When CuMn2F6 (C2/m, monoclinic) is calculated with DFT-r2SCAN, the density is 4.37 g/cm³, the energy relative to the most stable decomposition products is 44 meV/atom and the cohesive energy per atom is 4.23 eV per atom.